Simulation summary

formula	space group	system	theory	result
TiWMnCo3Ge3	Pmn21	(010) surface	r²SCAN	NH3 adsorption energy ΔE_ads in the molecular state from r2SCAN -0.93 eV
K2C2O4·H2O	C2/c, no. 15	-	r²SCAN	shear modulus μ 11 GPa; Young modulus 30 GPa
ordered Hg0.6Zn0.4BeTe2	I-4, no. 82	-	r²SCAN	E_f -0.39 eV atom⁻¹
Zr3BiCa23RbO32	Cm, no. 8	-	r²SCAN0	mean atomic volume 14.6 Å³/atom